When the neutral V_Cs defect in Cs1 O4 Se1 in I4_1/amd (24-atom cell, from the pure elements) is calculated with PBE (remark: doubtful: it includes the strain energy of another functional's geometry), the formation energy E_f is 6.86 eV.
We ran optB88-vdW on the neutral V_As defect (site 2 of 5) in Al1 As5 Ga4 in R3m (30-atom cell, from the pure elements) (remark: doubtful: it includes the strain energy of another functional's geometry) and found that its formation energy E_f is 2.85 eV.
We ran r²SCAN on the neutral O_i defect in Ge1 Si5 in Cm (36-atom cell, Ge-rich) (remark: doubtful) and found that its formation energy E_f is -3.32 eV.
When a neutral O vacancy (site 6 of 6) in La3YO6 in P3m1 (30-atom cell, from the pure elements) is calculated with LDA (remark: doubtful: it includes the strain energy of another functional's geometry), the formation energy E_f is 6.68 eV.